Simulation summary

formula	space group	method	wavelength (dip in reflectance) [nm]	reflectance (dip in reflectance) [%]
orthorhombic Ag5AuSn2	Pbam, #55	r2SCAN meta-GGA	490	63
orthorhombic O6PtRh2Zn	Cmmm, #65	r2SCAN meta-GGA	720	19
orthorhombic ClGe2La3	Immm, #71	r2SCAN meta-GGA	630	34
tetragonal Ga2IrRu	P4/mmm, #123	r2SCAN meta-GGA	570	38
InSn2	I4/mmm	r2SCAN meta-GGA	740	82
tetragonal Cu4PtY5	P4/mmm, #123	r2SCAN meta-GGA	410	29
HfTi2Se	Cmcm	r2SCAN meta-GGA	480	47
orthorhombic AlCa3Mg	Cmcm, #63	r2SCAN meta-GGA	470	46
Sc2NbRu5B2	P4/mbm	r2SCAN meta-GGA	740	43
tetragonal Al2Cu2PdRhTi2	P-4m2, #115	r2SCAN meta-GGA	470	40
Rh3In2Se2	R-3m	r2SCAN meta-GGA	430	38
hexagonal Ca3In3PdSi2	P-62m, #189	r2SCAN meta-GGA	700	50
rhombohedral CuLa2Rh3	R-3m, #166	r2SCAN meta-GGA	440	50
orthorhombic HfSc3Si8	Pmm2, #25	r2SCAN meta-GGA	450	48
tetragonal CaPt2ScZr	I-4m2, #119	r2SCAN meta-GGA	430	32
rhombohedral CaCu2Ga4Pd	R-3m, #166	r2SCAN meta-GGA	430	43